Calculated properties

According to r²SCAN, a nanosheet of ZrSSe (in the SnSSe lattice) has a conduction band minimum below the vacuum level of 5.26 eV.
According to PBE0@PBE, a nanosheet of PbSeO₃ (ε_biax = -0.75% in plane) has a conduction band minimum below the vacuum level of 1.49 eV.
At the GGA-PBEsol level, a nanosheet of AsSbSeTe₂ shows a conduction band minimum below the vacuum level of 4.23 eV.
At the LDA level, a nanosheet of AlN shows a conduction band minimum below the vacuum level of 2.63 eV.
According to GGA-PBEsol, a sheet of SnSe2 has a conduction band minimum below the vacuum level of 5.38 eV.
According to GGA-PBEsol, a nanosheet of HfSeO (ε_biax = +2% in plane) (remark: doubtful) has a conduction band minimum below the vacuum level of 2.46 eV.
According to MS2, a sheet of GeSb2Se4 (remark: doubtful) has a conduction band minimum below the vacuum level of 4.72 eV.
At the HSE06 level, a nanosheet of MoTe₂ (ε_biax = +1.5% in plane) shows a conduction band minimum below the vacuum level of 3.87 eV.
At the LDA level, a nanosheet of GeBi₂Se₂Te₂ (remark: doubtful) shows a conduction band minimum below the vacuum level of 4.22 eV.
According to GGA-PBE, a nanosheet of Hf₂ZrS₄Se₂ (uniaxially strained by +3.2% along a shortest lattice vector, transverse dimensions unchanged) has a conduction band minimum below the vacuum level of 5.08 eV.
According to GGA-PBE, a sheet of GeSb2SeTe3 (-0.5% biaxial strain in its plane) (remark: doubtful) has a conduction band minimum below the vacuum level of 4.07 eV.
At the HSE06@PBE level, a nanosheet of Sr₅SnO₆ (remark: doubtful) shows a conduction band minimum below the vacuum level of 0.95 eV.
At the r²SCAN level, a nanosheet of ZrTiSnSe₆ shows a conduction band minimum below the vacuum level of 5.49 eV.
At the r²SCAN level, a nanosheet of BiSbI₆ shows a conduction band minimum below the vacuum level of 3.92 eV.
At the r²SCAN level, a sheet of MoSSe shows a conduction band minimum below the vacuum level of 4.21 eV.
At the r²SCAN level, a nanosheet of InTaS₂Se₂ (remark: doubtful) shows a conduction band minimum below the vacuum level of 5.31 eV.
According to r²SCAN, a sheet of BiAsSeTe2 has a conduction band minimum below the vacuum level of 4.60 eV.
At the HSE06 level, a sheet of W2S3Se (+0.75% biaxial strain in its plane) (remark: doubtful) shows a conduction band minimum below the vacuum level of 3.41 eV.
According to vdW-DF2, a nanosheet of ordered As₂S₁.₅Se₁.₅ has a conduction band minimum below the vacuum level of 5.35 eV.
According to r²SCAN, a sheet of SnSO4 (+1% biaxial strain in its plane) has a conduction band minimum below the vacuum level of 3.42 eV.
At the HSE03 level, a nanosheet of Cu₂SO₄ shows a conduction band minimum below the vacuum level of 2.78 eV.
At the GGA-PBEsol level, a nanosheet of BiSb₃Se₃Te₃ (uniaxial strain εyy = +3%, y in-plane and ⊥ shortest lattice vector) (remark: doubtful) shows a conduction band minimum below the vacuum level of 4.92 eV.
At the GGA-PBEsol level, a sheet of NbSeI2 (-1.2% biaxial strain in its plane) shows a conduction band minimum below the vacuum level of 4.67 eV.
According to vdW-DF-cx, a nanosheet of InSbSeTe₂ (remark: doubtful) has a conduction band minimum below the vacuum level of 5.26 eV.